First-principles data

WMo, slab model of the (001) surface, t_film ≈ 13 Å, surface ∥ parent {110}_cubic, outermost Mo → Re | PBEsol+SOC (remark: doubtful: the average over energy may be far from the value at the Fermi level itself, and can even change the other way) | density of states within about 0.2 eV of the Fermi level 0.708 states/eV per atom
Ni2SbTe2 in #194, isolated sheet, 1-layer slab | r2SCAN+rVV10 | density of states within about 0.2 eV of the Fermi level 0.433 states/eV per atom
(001) MnP-type palladium monogermanide surface, slab thickness = 6.2 Å | r²SCAN | density of states within about 0.2 eV of the Fermi level 0.449 states/eV per atom
Ca2N in R-3m, (11-20) surface, 5.3 Å film | LDA | density of states within about 0.2 eV of the Fermi level 0.624 states/eV per atom